Computed values

crystal	symmetry	case	theory	result
In2Ag	P4/mmm	-	AM05	near-Fermi-level density of states (DOS, window half-width ≈ 0.2 eV) 0.327 states/eV per atom
TaCuGe	I4/mmm	-	r²SCAN+SOC	near-Fermi-level density of states (DOS, window half-width ≈ 0.2 eV) 0.225 states/eV per atom
Sn3Ge2C	I-4m2	+2% uniaxial strain parallel to [001]	PBEsol	near-Fermi-level density of states (DOS, window half-width ≈ 0.2 eV) 0.184 states/eV per atom; strain energy 2.091 meV atom⁻¹; uniaxial stress σ (positive in tension) 1.416 GPa
AuSi	Immm	-	HSEsol	near-Fermi-level density of states (DOS, window half-width ≈ 0.2 eV) 0.191 states/eV per atom; average Fermi velocity 7.893 10⁵ m/s
SnGe4	R3m	-	revTPSS	near-Fermi-level density of states (DOS, window half-width ≈ 0.2 eV) 0.047 states/eV per atom
NiHfP	P-6m2	-	HISS+SOC	near-Fermi-level density of states (DOS, window half-width ≈ 0.2 eV) 0.402 states/eV per atom; average Fermi velocity 5.524 10⁵ m/s
TaSnTiSe6	P3m1	(10-10)-plane biaxial strain: +2%, cell clamped out of plane	vdW-DF-C09	near-Fermi-level density of states (DOS, window half-width ≈ 0.2 eV) 0.339 states/eV per atom
Pd3W	I4/mmm	+2% uniaxial strain parallel to [110]	HSE06	near-Fermi-level density of states (DOS, window half-width ≈ 0.2 eV) 0.500 states/eV per atom; average Fermi velocity 5.185 10⁵ m/s; strain energy 4.746 meV atom⁻¹; uniaxial stress σ (positive in tension) 5.129 GPa
Bi2AsN	P4/mmm	in the unit cell of Y2AsN	HSE06	near-Fermi-level density of states (DOS, window half-width ≈ 0.2 eV) 0.193 states/eV per atom; average Fermi velocity 6.142 10⁵ m/s
Zn3Ni2Zr	P6/mmm	-	PBEsol	near-Fermi-level density of states (DOS, window half-width ≈ 0.2 eV) 0.691 states/eV per atom; G_VRH 66.33 GPa; Young's modulus E in the Hill approximation 173.6 GPa; second-order elastic constant C11 237.7 GPa; second-order elastic constant C12 115.5 GPa; second-order elastic constant C13 97.76 GPa
MoW3	Immm	+2% biaxial strain in the (010) plane	r²SCAN	near-Fermi-level density of states (DOS, window half-width ≈ 0.2 eV) 0.440 states/eV per atom; average Fermi velocity 7.470 10⁵ m/s; strain energy 20.32 meV atom⁻¹; average in-plane normal stress (+ tensile, − compressive) 9.842 GPa
AlTiY	P4/nmm	in the unit cell of YHfAl	r²SCAN	near-Fermi-level density of states (DOS, window half-width ≈ 0.2 eV) 1.175 states/eV per atom; isotropically averaged Drude plasma energy 2.424 eV; Drude ħω_p (ab-plane component) 2.556 eV; intraband plasma energy for polarisation parallel to the c axis 2.138 eV; direction-averaged ρλ 21.21 10⁻¹⁶ Ω m²; in-plane ρλ product 19.96 10⁻¹⁶ Ω m²
CuNiBa2	R3m	-	HSE06	near-Fermi-level density of states (DOS, window half-width ≈ 0.2 eV) 0.816 states/eV per atom; average Fermi velocity 3.597 10⁵ m/s
Ga2Zn2CaBa	P-3m1	-	PBEsol+D3(BJ)	near-Fermi-level density of states (DOS, window half-width ≈ 0.2 eV) 0.440 states/eV per atom
Zn2LaBaSi2	P-3m1	(0001)-plane biaxial strain: +2%, cell clamped out of plane	sX-LDA	near-Fermi-level density of states (DOS, window half-width ≈ 0.2 eV) 0.564 states/eV per atom
Cu2Ba	Fd-3m	-	PBEsol	near-Fermi-level density of states (DOS, window half-width ≈ 0.2 eV) 0.368 states/eV per atom; G_VRH 17.47 GPa; Young's modulus E in the Hill approximation 47.25 GPa; second-order elastic constant C11 78.25 GPa; second-order elastic constant C12 40.89 GPa; second-order elastic constant C44 16.71 GPa